First-principles data

hexagonal Cr2AlB6 (P6/mmm) by r2SCAN => incompressibility 235 GPa
monoclinic Pd2PtAu8 (C2/m) by r2SCAN => DOS at the Fermi level 0.28 per eV per atom
triclinic RhSnF6 (P-1) by r2SCAN => average QTAIM charge of Rh 1.37 e, average QTAIM charge of Sn 2.84 e, average QTAIM charge of F -0.70 e
orthorhombic V6Mo5Al (Immm) by r2SCAN => mean atoms-in-molecules (AIM) basin volume for V 11.1 Å3, mean atoms-in-molecules (AIM) basin volume for Mo 18.3 Å3, mean atoms-in-molecules (AIM) basin volume for Al 13.1 Å3